DFT results

[PBE] YSc2AlN4 (space group R3m, no. 160): volume per atom = 12 Å³/atom